{"formula": "SrLaAlTaO5N", "sg": "Imm2", "xc": "r²SCAN", "volume [Å³ per atom]": 12.1}